Calculated properties

At the DFT (r2SCAN) level, gold on the ruthenium site (site 3 of 3) in Mo$_2$Ru$_5$ (R$\bar{3}$m) (20% Au) shows a unit-cell edge length a of 2.742 Å, a c-axis length of 47.58 Å, an avg. dopant–NN distance (12 neighbors) of 2.832 Å and a change in cell volume per atom of 4.189 %.

According to DFT (r2SCAN), Y$_3$MnAlPS$_6$ (P1) (close pair) (remark: not the ground state) has a unit-cell edge length a of 6.211 Å, a unit-cell edge length b of 9.587 Å, a c-axis length of 9.605 Å and a minimum P–P separation of 3.501 Å.

According to DFT (r2SCAN), Ca$_2$Pt$_7$GaP$_3$ (I$\bar{4}$m2) has a unit-cell edge length a of 4.005 Å and a c-axis length of 27.14 Å.

At the DFT (PBEsol) level, cadmium on the gallium site in Ba$_2$InGaO$_5$ (Ima2) (1 in 4) shows a unit-cell edge length a of 15.82 Å, a unit-cell edge length b of 6.123 Å, a c-axis length of 5.918 Å, an avg. dopant–NN distance (4 neighbors) of 2.120 Å and a change in cell volume per atom of 2.666 %.